DFT results

| Formula | Space group | Method | net magnetic moment μ [μB per atom] |
|---|---|---|---|
| tetragonal Rb3MnCl5 | #140 | HSE06 | 0.56 |